LAK ΔSCF on r²SCAN geometries run on amorphous ZrO2 between Pt(111) electrodes, O atom (bonded to 3 Zr at 2.10 to 2.17 Å; 3.0 Å into the amorphous ZrO2 from the electrode's outer plane) in a stack (remark: atoms' shifts narrowly missed their lab check; one small model of the interface; the shift's zero is unsure by a few tenths of an eV) finished: oxygen 1s binding energy minus its average over the amorphous ZrO2 region 3 to 5.5 Å away from the metal = 0.24 eV
HSE06 ΔSCF on r²SCAN+rVV10 geometries run on pristine (0001) facet of β-phase Si3N4, F atom (bonded to Si of the surface; F-surface Si 1.59 Å; one of 3 alike) of reacted SF6 (split into F2S (on N) and 4 × F (on Si)), coverage 0.67 per nm² (remark: its lab check passed, but had no case like this; the surface is metastable, as it has a lower form; other products may be lower) finished: EB(F 1s) (adsorbate-free surface E_vac = 0, calibrated to one experimental line) = 691.38 eV
rev-vdW-DF2 run on α-cristobalite SiO2(101) with a single-silanol density of 4.9 nm⁻², band of the Hf-O stretch of OH bonded to Hf (one mode per cell) at the reacting site before the step Hf-O-H* + Zr(NMe2)4 → Hf-O-Zr(NMe2)3* + HNMe2 (earlier: HfCl4 binds at O-H and loses Cl as HCl, then H2O replaces the grafted group's Cl with OH, releasing HCl (three times)), 1.6 nm² cell (remark: not checked against measurements; less sure, as it couples to atoms that were held) finished: IR band intensity per simulation cell (electric field along the surface normal) = 96 km/mol
HSE06 run on interstitial O near the interface of amorphous Al2O3 on amorphous In3GaZn2O8, 1.5 Å into the amorphous Al2O3 from interface 2, bonded to 2 O at charge +2, bonded to 2 Al + 1 Ga at charge -2 (remark: one site in one model) finished: net spin moment of the cell at charge 0 = 0.00 μB, d_min of the O atom (bond to O, q = 0) = 1.470 Å, IAO charge on the oxygen atom (q = 0) = -0.48 e
harmonic transition-state theory on optB88-vdW//rev-vdW-DF2 run on reaction NiCp(NO)* → Ni(Cp)* + NO* on Ni/Si-terminated NiSi(111) precovered with 5.2 CH3 per nm², 1.16 nm² cell (remark: the same calculation in rev-vdW-DF2 missed its lab check on clean surfaces' barriers; the layer rearranges into a higher form than its reference, and a lower one may exist; may be too fast, as any rise to the separated fragments isn't counted) finished: log₁₀ of the reaction probability per gas-surface collision at 300 °C, without blocking by the layer = -0.9
HSE06 run on tetragonal PbTiO3 (P4mm), interstitial Li (remark: a lower state may be missing; this method missed its lab check) finished: q_max (stable charge states) = 1 e, minimum stable charge state = 0.00 e
HSE06 run on wurtzite AlN (P63mc), Ir on Al's site, net spin 1 μB at charge -3 and 0 μB at charge -4 (remark: an unsure charge correction; such barriers missed their lab check, and real ones can be far lower) finished: classical electron capture barrier at charge -3 from the configuration coordinate diagram = 0.21 eV, nonradiative electron capture barrier in the Marcus approximation, charge state -3 before capture = 0.19 eV
harmonic transition-state theory on RPBE//rev-vdW-DF2 run on the reaction H2* → 2 H* on Ru(10-15) precovered with 2.4 PhEt per nm², 1.69 nm² cell, PhEt: ethylbenzene (remark: getting through the layer probably has a higher barrier; no saddle, as the path falls straight to the products) finished: base-10 logarithm of the per-site reverse rate constant in s⁻¹ at 300 °C and unit coverages = 3.1, log₁₀ of the reaction probability per gas-surface collision at 300 °C, without blocking by the layer = -0.3
HSE06 run on 4H-SiC (P63mc), vacancy of C next to interstitial H, on the hexagonal site of C, net spin 1 μB at charge +2 and 0 μB at charge +1, in a metastable form at charge +1 (remark: one charge is never the lowest (negative U); other motions may carry the capture; such barriers missed their lab check, and real ones can be far lower) finished: nonradiative electron capture barrier in the Marcus approximation, charge state +2 before capture = 0.99 eV
LDA on r²SCAN+rVV10 geometries run on a vacancy of O at the head-to-tail 90° domain wall on (011) in polar orthorhombic (Pca21) HfO2, a twin that exchanges b and c, by the operation (a,c,b), charge 0, defect at (0.25, 0.75, 0.25) of the non-polar parent's cell, O site 3-fold in one domain and 4-fold in the other, one defect per 74 Å² of wall, wall moving with oxygen staying in its cation tetrahedron (remark: not checked against measurements) finished: intrinsic domain-wall motion barrier (no defect) for the same wall area = 0.088 eV
collision theory for hard spheres 5 Å across run on gas-phase abstraction reaction of F atoms with Ga(C2H5)3 to give Ga(C2H4)(C2H5)2 and HF (remark: not checked against measurements; no saddle was found, and the real rate may be far lower; one step's saddle wasn't found in DFT; the pair may be trapped as a complex) finished: log10 of an upper limit on the rate constant (cm³ molecule⁻¹ s⁻¹) at 100 °C in the high-pressure limit = -9.3, log10 of an upper limit on the rate constant (cm³ molecule⁻¹ s⁻¹) at 200 °C in the high-pressure limit = -9.2, log10 of an upper limit on the rate constant (cm³ molecule⁻¹ s⁻¹) at 300 °C in the high-pressure limit = -9.2, log10 of an upper limit on the rate constant (cm³ molecule⁻¹ s⁻¹) at 400 °C in the high-pressure limit = -9.1
r²SCAN on r²SCAN+rVV10 geometries run on Hf-substituted 2H-MoSe2 (P63/mmc, 4.17% of Mo replaced, N_Hf = 6.7×10²⁰ cm⁻³), bulk layered crystal, periodic array of neutral dopants, at the undoped r2SCAN+rVV10 lattice (remark: not checked against measurements) finished: change in the Fermi level's distance below the VBM on including SOC (rigid bands of the undoped host holding as many holes) = -0.019 eV
RPBE//rev-vdW-DF2 run on Br_ad on the Al-terminated Al3Ta(110) slab already carrying 17.9 Ta adatoms per nm², 1.4 nm² cell (remark: the same calculation in rev-vdW-DF2 missed its lab check on clean surfaces) finished: chemisorption or physisorption energy (negative if bound) = -4.21 eV, adsorption energy difference from the bare surface (positive if weaker) = -1.17 eV
r²SCAN+rVV10 on rev-vdW-DF2 geometries run on bare Cu(100) substrate, ordered monolayer of the amine C6H7N (R-NH2 → RNH2*, R = phenyl) (remark: not checked against measurements; a small difference, which magnifies errors; at one density or more, not every molecule is bonded to the surface) finished: incremental reaction energy per added molecule (3.94 → 4.51 nm⁻², negative if exothermic) = -1.0 eV, incremental reaction energy per added molecule (4.51 → 5.26 nm⁻², negative if exothermic) = -0.1 eV
optB88-vdW on rev-vdW-DF2 geometries run on bare Rh(111) substrate, ordered monolayer of the amine C4H11N (R-NH2 → RNH2*, R = butyl), 4.6 molecules per nm², 2 per cell (remark: not checked against measurements) finished: ΔE_rxn per molecule (vs uncoated surface + gas, negative if favourable) = -1.38 eV
r2SCAN run on hexagonal Re (P63/mmc, hexagonal), Li replacing Re at the I2 fault, (0001) plane, (remark: not checked against measurements) finished: E_seg at the site nearest the fault plane, negative for binding = -0.054 eV, segregation energy at the lowest-energy site near the fault (negative = bound) = -0.088 eV
r2SCAN run on non-crystalline In-Ga oxide of metal composition In:Ga = 2:1, In atom (bonded to 6 O; 2.44 Å from the defect) at interstitial H (charge +1; as a hydroxyl; nearest metals Ga at 2.3 Å, In at 2.4 Å, Ga at 2.6 Å, In at 3.0 Å and In at 3.4 Å) (remark: such values missed their lab check, which had only other elements; a learned potential made the glass) finished: ¹¹⁵In nuclear quadrupole coupling constant (C_Q) = -265 MHz, quadrupolar asymmetry = 0.80
r²SCAN on HSE06 geometries run on AsGa, substitutional Ti on the Ga site, charge -1, spin 1, about Td symmetry, nucleus: As with 4 Ga at 2.44 to 2.45 Å, 6.21 Å from the atom with the most spin, mean of 12 alike (remark: the isotropic part lacks core polarization; in a test radical the isotropic part was over 25% off the all-electron value) finished: ⁷⁵As isotropic hyperfine coupling constant a_iso = 3.14 MHz, ⁷⁵As anisotropic hyperfine constant b (A∥ = a + 2b) = 0.28 MHz
rev-vdW-DF2 run on the reaction Al(N(CH3)2)3* → Al(N(CH3)2)2* + N(CH3)2* on Al/Ni-terminated NiAl(110) precovered with 3.0 CH2CHCH2 per nm², 1.64 nm² cell (remark: the layer rearranges into a higher form than its reference, and a lower one may exist) finished: TS Al···N distance (bond cleavage) = 3.58 Å, magnitude of the TS imaginary frequency with the slab atoms held fixed = 43 cm-1, net Bader charge of the adsorbate at the transition state = -0.33 e, ΔE_ZPE‡ for the forward reaction = -0.05 eV
HISS run on O dangling bond (backed by one Al and one H) with Cl in place of the O near the interface of amorphous Al2O3 on monolayer WSe2, 0.8 Å into the amorphous Al2O3 from interface 2 (remark: one site in one model; not checked against measurements) finished: passivation reaction energy (negative if exothermic) exchanging atoms with Cl2 molecules and O2 molecules (Fermi level at mid-gap of monolayer WSe2) = 0.98 eV
r2SCAN run on orthorhombic Si2Zr (Cmcm, orthorhombic), F at a vacancy trap on the Zr sublattice, F next to 1 Si, host Si displaced off the lattice sites, including the vacancy's formation, F taken from HF with release of H2, removed Zr referred to the pure element (remark: not checked against measurements) finished: heat of solution without zero-point correction = 4.31 eV, solution energy E_sol including zero-point energy = 4.26 eV
r2SCAN run on Li-substituted m-phase HfO2 (P21/c) with a Li cation fraction of 6.25% and a compensating O-vacancy fraction of 4.69%, stress-free, one quasi-random Hf30Li2O61 cell (remark: not checked against measurements) finished: pseudocubic lattice parameter, shortest axis = 5.123 Å, second-longest pseudocubic lattice parameter = 5.150 Å, length of the longest pseudocubic cell edge = 5.298 Å
r2SCAN run on monoclinic O2Zr (P21/c, monoclinic), substitutional Cl on the O site, on the O site with 3 Zr neighbours at a mean 2.09 Å, net spin 1 μB at charge 0 and 0 μB at charge -1 (remark: one charge would lose its carrier to a band; the host also self-traps holes; such energies were too low in their lab check) finished: Eem^vert (h⁺ capture, initial q = -1) = 3.86 eV
harmonic transition-state theory on rev-vdW-DF2 run on reaction N2* → 2 N* on Al/Cu-terminated θ-CuAl2(101) (remark: this method missed its lab check on barriers; the surface itself rearranges) finished: base-10 logarithm of the per-site reverse rate constant in s⁻¹ at 300 °C and unit coverages = -12.0
r2SCAN run on orthorhombic Si2Ti (Cmcm, orthorhombic), C interstitial, another low site, C next to 3 Si and 2 Ti, 1.77 Å from the nearest ideal Ti site (remark: not checked against measurements) finished: energy relative to the most stable r2SCAN site (C with 3 Si and 2 Ti neighbors) excluding zero-point energy = 0.15 eV
transition-state theory on PBE0-D3(BJ) on r²SCAN+rVV10 geometries run on ZnSnO3 (amorphous), one H2O molecule (remark: not checked against measurements; a learned potential made the glass; may hold only below about 10^5 Pa; for the intact gas, which may also react with the glass; may be too low, as a cell with no path isn't counted; uncertain by an order of magnitude or more; a real film may be far more permeable) finished: log₁₀ P in mol/(m·s·Pa) at 25 °C (dilute gas, median over one cell) = -60.9
rev-vdW-DF2//r²SCAN+rVV10 run on (100) facet of LiF, ligand transfer F* + BCl3 → Cl* + BFCl2, which hands Cl to a top Li atom (originally bonded to 5 F), 1.18 nm² cell (remark: not checked against measurements) finished: adsorption energy E_ads prior to reaction, with negative values for exothermic adsorption = -0.61 eV, energy change of reaction, separated reactants to products after desorption = -0.19 eV, ΔE from separated reactants to adsorbed products, prior to desorption = -0.42 eV, desorption energy (E_des) of the gas-phase product = 0.23 eV
PW6B95-D3(BJ)//ωB97X-D3(BJ) run on intermediate in the gas-phase ligand metathesis CuCl + Ga(CH3)3 → Cu(CH3) + Ga(CH3)2Cl, singlet, with both the old and the new bonds (remark: not checked against measurements) finished: enthalpy relative to the separated reactants at 298 K = -129.5 kJ mol⁻¹
LAK ΔSCF on r²SCAN geometries run on amorphous InGaZnO4 (cooled at 3 K/ps), Ga atom (with a share of the trapped electrons; neighbours O at 1.85, 1.93 and 2.03 Å; nearest metal Ga at 2.54 Å; 1.59 Å from the defect) at an O vacancy with one H 2.2 Å away (charge -1; as H on metal; the missing O was bonded to 2 Ga and 1 Zn; the metals nearest to the vacant site are Ga at 1.6 Å, Ga at 1.6 Å, Zn at 2.1 Å, Ga at 3.2 Å and Zn at 3.4 Å) (remark: not checked against measurements; a learned potential made the glass; metals trap two of the electrons, and in HSE06 such forms are almost never as stable as charge +1; without the cell's charged background, about 0.2 eV higher per unit of positive charge) finished: Ga 2p chemical shift in binding energy, referenced to the average of all Ga sites in the defect-free film = -0.20 eV
r²SCAN+rVV10 run on Sc,Cl-codoped polar orthorhombic ZrO2 (Pca2₁) with Sc on 6.25% of cation sites and Cl on 3.12% of anion sites, stress-free, one quasi-random Zr30Sc2O62Cl2 cell, single domain, axis 1 the long one and 3 along the polarization as counted from fluorite (remark: not checked against measurements) finished: piezoelectric charge coefficient (d33) = -3.5 pm/V, piezoelectric charge coefficient (d31) = -3.0 pm/V, piezoelectric charge coefficient (d32) = -3.3 pm/V, piezoelectric charge coefficient (d15) = -3.8 pm/V, piezoelectric charge coefficient (d24) = 8.0 pm/V, d33,f with in-plane substrate clamping, along c = -5.35 pm/V
HSE06 run on wurtzite-structure ZnO containing 16.7 at.% sodium and 16.7 at.% yttrium relative to total cations, stress-free, one quasi-random Zn32Na8Y8O48 cell, single domain (remark: the same calculation in r2SCAN+rVV10 missed its lab check; uncertain, as one strain is very soft; functionals disagree widely) finished: piezoelectric charge coefficient (d33) = 42.6 pm/V
HSE06 run on a Si dangling bond (backed by two Si and one O) with added SH near the interface of Al2O3 on Si(001), 0.6 Å into the Si from interface 2, the lower (001) face of Si against Al2O3 (remark: one site in one model; shallow levels aren't counted; a lower structure may be missing; the passivant also bonds to other atoms) finished: q for all EF within the Si band gap = 0.00 e